Computed values

C (space group No. 12), +0.5% strain applied along the [100] axis by DFT (r2SCAN) -> unit cell dimension a 7.080 angstrom, cell length b 2.514 angstrom, c lattice constant 4.282 angstrom, theoretical density 3.258 g/cc, mean nearest-neighbor separation 1.525 angstrom, shortest C–neighbor distance in the first coordination shell 1.519 angstrom; vs observed: unstrained C (hexagonal, P63/mmc): density = 2.27 g/cm³ (293 K)
MgHg3SeSTe2 (space group No. 8) by hybrid DFT (HSE06) (remark: doubtful: two programs disagree under PBEsol) -> unit cell dimension a 14.66 angstrom